Simulation summary

| Crystal | Space group | Method | Mean electron effective mass [m_e] |
|---|---|---|---|
| monoclinic RbPbH2 (rubidium lead hydride) | C2 | PBEsol | 0.35 |